Calculated properties

crystal & space group & theory & result \\
\hline
ScTi2Mn9 & R-3m & DFT (r2SCAN) & closest Mn–Mn contact distance 2.39 angstrom; shortest Ti–Mn distance 2.80 angstrom; shortest Sc–Mn distance 2.97 angstrom \\
YScPd6 & P4/mmm & DFT (r2SCAN) & closest Pd–Pd contact distance 2.80 angstrom; shortest Sc–Pd distance 2.80 angstrom; shortest Y–Pd distance 2.86 angstrom \\